Crystal  Space group  System  Method  Remark  Result
amorphous phase of In-Ga-Zn-O with 2:3:1 cation stoichiometry  -  O atom (neighbours In at 2.08 Å (which has 5 O), Ga at 2.11 Å (5 O), In at 2.14 Å (5 O), Zn at 2.14 Å (4 O); 2.79 Å from the defect) at an O vacancy (charge +2; the missing O was bonded to 1 In, 1 Ga and 1 Zn; nearest metals Zn at 2.3 Å, In at 2.4 Å, Ga at 2.6 Å, In at 3.0 Å and In at 3.2 Å)  r²SCAN ΔSCF  not checked against measurements; a learned potential made the glass; includes a lasting rearrangement of the glass; without the cell's charged background, about 0.2 eV higher per unit of positive charge  O 1s XPS binding energy shift vs. the mean over O atoms in the defect-free film -0.02 eV
SiO2 on 3C-SiC(001)  -  O atom (bonded to 2 Si at 1.62 Å with an angle of 139°; 5.5 Å into the amorphous SiO2 from the interface) in a stack  PBEsol ΔSCF on HSE06 geometries  atoms' shifts narrowly missed their lab check; one small model of the interface  core-level shift (CLS) of O 1s from its mean binding energy at interior sites of the amorphous SiO₂ -0.11 eV; ΔEB(O 1s, initial state) relative to the amorphous SiO₂ interior mean -0.15 eV; final-state contribution to the O 1s core-level shift relative to the mean line inside the amorphous SiO₂ 0.04 eV
monoclinic hafnium dioxide  P2₁/c, #14  Ti in an interstitial position (Tiᵢ), charge 0, atom: O with 1 Ti at 2.06 Å and 3 Hf at 2.09 to 2.16 Å, 2.1 Å from the defect  HSE06 ΔSCF on r²SCAN geometries  such values missed their lab check; the ground state's spin is unsure  O 1s XPS chemical shift vs. the equivalent site in the defect-free crystal 0.35 eV; O 1s core-level binding energy shift relative to the average over O sites in the perfect crystal 0.09 eV
hydroxylated α-Al₂O₃(0001) (15.3 bridging OH/nm²)  -  O atom (in C3H7AlO; bonded to C and Al) of the adsorbed product of the step O-H* + O-AlMe(OiPr)* → (O)2Al(OiPr)* + CH4 (earlier: AlMe2(OiPr) monomer binds at O-H and loses Me as CH4), surface coverage 0.73 nm⁻²  PBEsol ΔSCF on r²SCAN+rVV10 geometries  not checked against measurements; the product may have lower forms  chemical shift ΔEb of the O 1s photoelectron line, taking O attached to C and Al in gas-phase AlMe₂(OiPr) as zero -2.02 eV